Computed values

r2SCAN+rVV10 run on slab model of the monoclinic ZrO2 (001) surface (P21/c, free-standing, 6 cation layers), 2×1, no adsorbates, 1 Nb_Zr + 1 N_O / 54 Å², dopants in the outermost cation layer (remark: not checked against measurements) finished: solution energy (taking up monoclinic NbON and giving off monoclinic ZrO2) = -0.180 eV per Nb, change on doping in the vacuum-level step (face near the dopants minus far face) = -0.29 eV